Computed values

crystal & case & theory & remark & result \\
\hline
reaction Mo(N(CH3)2)3(NH)* → Mo(HN(CH3)2)(N(CH3)2)2N* on Mo/N-terminated β-Mo2N(001) & - & rev-vdW-DF2 & - & N-H distance in the transition state (breaking bond) 1.20 Å; N-H distance in the transition state (forming bond) 1.43 Å; magnitude of the transition state's imaginary frequency (rigid slab) 1157 cm-1; net Bader charge on the adsorbate in the transition state -0.97 e; zero-point correction to the forward barrier -0.10 eV \\
NH₂* decomposition into NH* and H* on ruthenium (0001) precovered with 9.8 NH nm⁻² & simulation cell of 1.02 nm² in the surface plane & rev-vdW-DF2 & the barrier may be too high, as the path starts above the reactants' lowest state & N-H distance in the transition state (breaking bond) 1.40 Å; magnitude of the transition state's imaginary frequency (rigid slab) 1102 cm-1; net Bader charge on the adsorbate in the transition state -0.53 e; zero-point correction to the forward barrier -0.17 eV \\
the reaction Ti(NH)F3* → Ti(HF)NF2* on N/Ti-terminated TiN(100) & - & rev-vdW-DF2 & - & N-H distance in the transition state (breaking bond) 2.98 Å; F-H distance in the transition state (forming bond) 0.94 Å; magnitude of the transition state's imaginary frequency (rigid slab) 189 cm-1; net Bader charge on the adsorbate in the transition state -0.79 e; zero-point correction to the forward barrier -0.02 eV \\
(CH₃)₃CNH* + O* → (CH₃)₃CN* + OH* on Mo(110) & - & rev-vdW-DF2 & - & N-H distance in the transition state (breaking bond) 1.39 Å; H-O distance in the transition state (forming bond) 1.22 Å; magnitude of the transition state's imaginary frequency (rigid slab) 1386 cm-1; net Bader charge on the adsorbate in the transition state -1.59 e; zero-point correction to the forward barrier -0.14 eV \\